Simulation summary

Ca2Ni4ZnSb3 [P-4m2]
functional: r2SCAN
real permittivity ε′ at 633 nm: -3.2
imaginary relative permittivity (2nk) at 633 nm: 12

Sc4Ir3Pt [P4/mmm]
functional: r2SCAN
Sc 3d PDOS at E_F (states/eV/Sc atom): 0.21
Ir 5d PDOS at E_F (states/eV/Ir atom): 0.21
Pt 5d PDOS at E_F (states/eV/Pt atom): 0.25